Computed values

[r2SCAN with the gap of HSE06, with independent particles] TiSnO3 (titanium tin oxide) (space group I4, No. 79): highest principal refractive index at 633 nm = 2.42
[r2SCAN with the gap of HSE06, with independent particles] Nb2LaSrO3N3 (space group Pm, No. 6): highest principal refractive index at 633 nm = 2.98